Simulation summary

SevenNet-l3i5 (machine-learned potential) gives Ag2Sc (#139) a cell volume per atom of 19.1 Å³/atom.

PBE+D3(BJ) gives zinc germanium dinitride (ZnGeN2) (#187) an electronic density of states near the Fermi level (within about 0.2 eV) of 0.387 states/eV per atom and an average band velocity magnitude at EF of 3.182 10⁵ m/s.